LaInN2 (lanthanum indium nitride) (P4/mmm, #123) (under an applied pressure of 3 GPa) was studied in DFT-r2SCAN, where its relative volume change equals -2.119 %.
Within r²SCAN+rVV10, In2Al4N3Sb3 (P3m1, #156) (under an applied pressure of 2 GPa) is found to have a relative volume change of -2.570 %.
Within r²SCAN+D3(BJ), PbSiAs2 (R3m) (at 4.5 GPa) is found to have a relative volume change of -11.84 %.
SrSnTi2Se6 (P4/mmm) (at 6 GPa) was studied in DFT-PBE, where its relative volume change equals -7.677 %.
MgCuZn4O6 (P3m1) (at 4 GPa) was studied in DFT-PBE, where its relative volume change equals -2.912 %.
Within DFT (LDA), sodium thiophosphate (P-421c, #114) (under an applied pressure of 1.5 GPa) is found to have a relative volume change of -4.258 %.
Ga3NSe3 (P-62m, #189) (under an applied pressure of 3 GPa) was studied in PBE+D3(BJ), where its relative volume change equals -16.10 %.
Within PBE+D3(BJ), Al2SeS (P-6m2, #187) (under an applied pressure of 4 GPa) is found to have a relative volume change of -8.865 %.
Rb2PbCdCl6 (rubidium lead cadmium chloride) (P4/mmm, #123) (under an applied pressure of 4.5 GPa) was studied in DFT-PBEsol, where its relative volume change equals -11.36 %.
Within DFT-PBE, ZnNiPCl (I-4m2, #119) (under an applied pressure of 6 GPa) is found to have a relative volume change of -6.319 %.
gallium nitride (under an applied pressure of 2.5 GPa) was studied in DFT-PBE, where its relative volume change equals -1.411 %.
Within DFT-PBEsol, scandium tantalate (P-4m2, #115) (under an applied pressure of 3 GPa) is found to have a relative volume change of -1.490 %.